Computed values

As2 Cd2 O7 (space group C2/c, No. 15) by MACE-MPA-0 (machine-learned potential) → highest zone-center phonon frequency of the computed cell 877.5 cm^-1
Ge1 S1 (space group R3̄m, No. 166) by r²SCAN+rVV10 → highest zone-center phonon frequency of the computed cell 347.1 cm^-1
B6 Mo1 W2 (space group R3̄m, No. 166) by r²SCAN (remark: doubtful: the cells may differ in a second way, such as a distortion that only some of them made, so their differences needn't come from the stated change) → highest zone-center phonon frequency of the computed cell 887.6 cm^-1
BaMg7O8 (space group P-6m2) by PET-OMat-S (machine-learned potential) → highest zone-center phonon frequency of the computed cell 633.6 cm^-1